Calculated properties

a free-standing (101) film of 8 cation layers cut from polar orthorhombic (Pca21) HfO2, polar axis c, with 2 H2O taken up on each face and 1 × (H⁺ taken off on the positive face and H⁺ added on the negative face) per 36 Å² cell by one-shot HSE06 on r2SCAN+rVV10 orbitals and geometries (remark: not checked against measurements; the bare film is only metastable) → H2O adsorption energy per cell relative to the bare film (negative = favorable) -7.736 eV
vacuum-separated Hf0.5Zr0.5O2 (010) slab containing 6 cation planes and constructed from the non-centrosymmetric orthorhombic structure (space group Pca2_1), Ps ∥ c, alternate-plane Hf/Zr order, 1 × (3 O substituted by 2 N) per face per 27 Å² cell by one-shot HSE06 on r2SCAN+rVV10 orbitals and geometries (remark: not checked against measurements; the bare film is only metastable) → energy to replace 3 O of the bare film with 2 N, using NH3 and producing H2O (negative if favored) 4.535 eV, IP − IP_bare (each from the bulk valence band edge and averaged over both faces) -1.00 eV
free-standing (001) slab of tetragonal (P42/nmc) ZrO2 with 6 cation layers, orientation given for a 3.6 × 3.6 × 5.2 Å bulk cell, each surface with 1 NH in place of 1 O per 26 Å² by r2SCAN on r2SCAN+rVV10 geometries (remark: not checked against measurements; the bare film is only metastable) → reaction energy relative to the bare film per O replaced by NH, with NH3 consumed and H2O released (negative if favorable) 1.121 eV